Computed values

Compound	Space group	System	Functional	Remark	Result
MgAg₂SnTe₄	Ama2	-	PET-MAD-S 1.6+D3(BJ) (machine-learned potential)	-	total-energy difference E − E(ordered I-4) 5.719 meV per atom
KHg₂F₅	Immm	-	DFT-r2SCAN	-	unit-cell parameter a 3.539 Å; lattice parameter b 5.938 Å; c 11.78 Å; mass density 7.183 g/cm^3; nearest-neighbor distance averaged over all atoms 2.345 Å
MgAgCl₃	P2₁/m	-	r2SCAN+D4	doubtful: it includes the strain energy of another functional's geometry	energy relative to the R-3 phase 16.04 meV per atom
Sr₂MnGa₂O₆	R-3m	pressurized to 5 GPa	DFT-HSE06	-	net magnetization 0.27 μB per atom
In₃GeN	Pm-3m	pressurized to 12 GPa	WC	-	DOS within ~0.2 eV of EF 0.203 states/eV per atom
Ca₃HgO	Pm-3m	-	DFT-HSE06	-	incompressibility 52 GPa
CaNiCl4	I4/mcm	-	MACE-MPA-0 (machine-learned potential)	-	elastic stiffness coefficient c44 3.74 GPa; Hill-averaged Poisson ratio 0.406; polycrystalline longitudinal sound velocity 3.950 km/s; speed of sound (shear waves, polycrystal) 1.572 km/s; Debye characteristic temperature from elastic data 185.3 K
Y₆CoBiSb	P-6	ε_biax = +3% in the (10-10) plane	optB88-vdW	-	calculated energy gap 0.00 eV
Si3C2Sn	P3m1	at 12 GPa	DFT-HSE06	-	V/N 14.0 Å³ per atom
RuCuP	F-43m	-	DFT (LDA)	-	calculated energy gap 0.00 eV
ordered InP₀.₅As₀.₅	P-4m2	-	rev-vdW-DF2	-	V/N 27.9 Å³ per atom
Au2CdZn	P4/mmm	started as P4/mmm	MS1	-	V/N 16.9 Å³ per atom
FeRh₂Ga₃	P4/mmm	-	DFT-PBEsol	-	DOS within ~0.2 eV of EF 0.435 states/eV per atom; isotropic shear modulus μ (Hill approximation) 96.15 GPa; VRH Young's modulus 250.5 GPa; elastic stiffness coefficient c11 325.0 GPa; elastic stiffness coefficient c12 154.0 GPa; elastic stiffness coefficient c13 154.6 GPa
GeSi₅	P3m1	ε = +2.4% along [11-20], all other strain components zero	PET-MAD-S 1.6 (machine-learned potential)	-	energy relative to the unstrained structure 5.800 meV per atom; tension-positive uniaxial stress 3.681 GPa
BaCr₄InO₇	F-43m	-	PBEsol+DMFT	-	largest long-lived d-shell local moment in the paramagnetic state 3.306 Bohr magnetons; maximum instantaneous local moment of a d shell 3.474 Bohr magnetons
Pb₇Se₃Te₄	R-3m	R-3m ordering, 29% unlike pairs	MACE-MPA-0 (machine-learned potential)	-	total-energy difference E − E(ordered R3m) 0.502 meV per atom
BaBi2Nb2O9	I4/mmm	-	TASK	-	electron effective mass m* 0.48 m₀
NbMoN₂	R-3m	pressurized to 12 GPa	DFT-r2SCAN	-	DOS within ~0.2 eV of EF 0.636 states/eV per atom; average Fermi velocity 5.535 10⁵ m/s
MnRu₅Sn₆	C2/m	-	DFT-r2SCAN	-	net magnetization 0.52 μB per atom
TaMoCo₃Al₃	Pmm2	-	v2-sregTM	-	DOS within ~0.2 eV of EF 0.651 states/eV per atom; spin polarisation near the Fermi level -13.53 %; largest on-site spin moment 1.505 Bohr magnetons
Zn₄Ga₂N	I4₁/amd	-	optB88-vdW	-	DOS within ~0.4 eV of EF 0.234 states/eV per atom
Sr₂Au₂PAs	P-6m2	+1.2% axial strain in the [11-20] direction	DFT-r2SCAN	-	unit-cell parameter a 4.419 Å; c 8.498 Å; mass density 7.739 g/cm^3; nearest-neighbor distance averaged over all atoms 2.795 Å; d_min(Sr–first shell) 3.282 Å; longest Sr bond length in the first coordination shell 3.362 Å
BaSrZn₂Sn₂	P-3m1	-	MACE-MPA-0 (machine-learned potential)	-	lowest zone-center optical phonon frequency (negative if imaginary) 49.60 cm⁻¹
InScBi	P4/nmm	-	MACE-MPA-0 (machine-learned potential)	-	V/N 27.7 Å³ per atom
Lu₄P₃Bi	Pm-3m	-	DFT-PBEsol	-	E_f -1.24 eV per atom
Y₂Hf₂Ir₃	R-3m	-	DFT (LDA)	doubtful: it includes the strain energy of another functional's geometry	E_f -0.87 eV per atom
NiGe3S4	Pmmm	-	mBEEF	-	DOS within ~0.2 eV of EF 0.247 states/eV per atom; spin polarisation near the Fermi level -36.03 %; largest on-site spin moment 1.285 Bohr magnetons
BaPbSn₂O₆	Pmm2	-	DFT (LDA)	-	calculated direct gap Eg,dir 1.612 eV
MnCo₃Al₂	P-3m1	+3% axial strain in the [0001] direction	PET-OMat-S (machine-learned potential)	-	V/N 11.8 Å³ per atom
BiO2	C2/c	+3% biaxial strain in the (100) plane, other dimensions held	MACE-MPA-0 (machine-learned potential)	-	energy relative to the unstrained structure 14.26 meV per atom; mean in-plane stress σ∥ (positive = tensile) 4.436 GPa
ordered In₀.₈Ga₀.₂N	I4/m	+1.6% axial strain in the [100] direction	GFN1-xTB (tight binding)	-	V/N 13.7 Å³ per atom
BaNiGe2	Cmcm	-	DFT-PBEsol	-	mass density 6.750 g/cm^3; nearest-neighbor distance averaged over all atoms 2.626 Å; unit-cell parameter a 4.554 Å; lattice parameter b 17.30 Å; c 4.262 Å; d_avg (Ge site to first-shell neighbours) 2.473 Å